DFT results

Sn2GaIn3 in Cmmm, 119Sn Mössbauer parameters by DFT (r2SCAN) -> Sn Mössbauer isomer shift with respect to CaSnO3 or SnO2 2.61 mm/s, Sn quadrupole splitting -0.54 mm/s, main component Vzz of the EFG tensor at Sn 5.78 ×10²¹ V/m², asymmetry parameter η of the Sn EFG tensor 0.87
Bi3Sn in Pmm2, 119Sn Mössbauer parameters by r²SCAN+rVV10 -> Sn Mössbauer isomer shift with respect to CaSnO3 or SnO2 2.62 mm/s, Sn quadrupole splitting -0.35 mm/s, main component Vzz of the EFG tensor at Sn 4.11 ×10²¹ V/m², asymmetry parameter η of the Sn EFG tensor 0.41
SnCd2Cs3F9 in P-3m1, 119Sn Mössbauer parameters by DFT (r2SCAN) -> Sn Mössbauer isomer shift with respect to CaSnO3 or SnO2 4.46 mm/s, Sn quadrupole splitting 0.03 mm/s, main component Vzz of the EFG tensor at Sn -0.33 ×10²¹ V/m², asymmetry parameter η of the Sn EFG tensor 0.00
BiSnSb in P3m1, 119Sn Mössbauer parameters by r²SCAN+rVV10 -> Sn Mössbauer isomer shift with respect to CaSnO3 or SnO2 2.47 mm/s, Sn quadrupole splitting 0.01 mm/s, main component Vzz of the EFG tensor at Sn -0.085 ×10²¹ V/m², asymmetry parameter η of the Sn EFG tensor 0.00
SnAgPd2 in Fm-3m, 119Sn Mössbauer parameters by DFT (r2SCAN) -> Sn Mössbauer isomer shift with respect to CaSnO3 or SnO2 1.52 mm/s, Sn quadrupole splitting 0.00 mm/s
SnMgF4 in C2, 119Sn Mössbauer parameters by r²SCAN+rVV10 -> Sn Mössbauer isomer shift with respect to CaSnO3 or SnO2 3.59 mm/s, Sn quadrupole splitting 1.87 mm/s, main component Vzz of the EFG tensor at Sn -21.8 ×10²¹ V/m², asymmetry parameter η of the Sn EFG tensor 0.47
SnCuNaCl6 in P-31c, 119Sn Mössbauer parameters by r²SCAN+rVV10 -> Sn Mössbauer isomer shift with respect to CaSnO3 or SnO2 0.90 mm/s, Sn quadrupole splitting -0.05 mm/s, main component Vzz of the EFG tensor at Sn 0.60 ×10²¹ V/m², asymmetry parameter η of the Sn EFG tensor 0.00
Ca8Al2Sn in Immm, 119Sn Mössbauer spectrum by DFT (r2SCAN) -> Sn Mössbauer isomer shift with respect to CaSnO3 or SnO2 1.77 mm/s, Sn quadrupole splitting -0.58 mm/s, main component Vzz of the EFG tensor at Sn 6.95 ×10²¹ V/m², asymmetry parameter η of the Sn EFG tensor 0.16